formula & system & method & remark & result \\
\hline
aqueous cleavage of the Si-Sb bond of Si(OH)3-SbH2 (a cluster model of antimony-doped silicon) by F⁻ & associative attack at 1 molar etchant, with 3 more water molecules included explicitly & ωB97M-V/SMD//B3LYP-D4 & this method missed its lab check & gas-phase electronic part of the Gibbs energy barrier at 25 °C -132.1 kJ/mol; continuum solvation part of the Gibbs energy barrier at 25 °C 90.3 kJ/mol; zero-point part of the Gibbs energy barrier at 25 °C 16.7 kJ/mol; thermal enthalpy part of the Gibbs energy barrier at 25 °C -5.1 kJ/mol; entropic (-TΔS) part of the Gibbs energy barrier at 25 °C 66.9 kJ/mol \\
cubic diamond (carbon) & Ruᵢ center, lowest-energy state along the hop path & HSE06 & a rival form or path lies close; the same calculation in r2SCAN missed its lab check & lowest principal value of the elastic dipole (positive if it expands the crystal) (charge 0) 45.3 eV; middle principal value of the elastic dipole (positive if it expands the crystal) (charge 0) 49.9 eV; highest principal value of the elastic dipole (positive if it expands the crystal) (charge 0) 96.2 eV \\
α-cristobalite SiO2(101) with 4.9 single silanols per nm² & reaction O-InMe2* + H2Se → O-InMe(SeH)* + CH4 (co-reactant's ligand exchange; following O-H* + InMe3 → O-InMe2* + CH4; the grafted In is bonded to one O and one OH of the surface), 1.63 nm² cell & r2SCAN+rVV10 & this method missed its lab check on barriers & activation barrier (from the adsorbed state) 0.69 eV; transition-state energy (relative to the separated reactants) 0.27 eV; reverse barrier (from the adsorbed products) 1.82 eV \\
H interstitial in amorphous In-Ga-Mg-O (In:Ga:Mg = 1:1:1) & 154-atom supercell, sample 4, EF at the CBM, referenced to ½H₂ & HSE06 & a learned potential made the glass; not checked against measurements & formation energy at the most stable site (charge +1) -0.81 eV; formation energy at the most stable site (charge -1, counting only the hydride at -1) 0.39 eV; formation energy at the most stable site (charge -1, as a hydroxyl beside two trapped electrons) -0.30 eV \\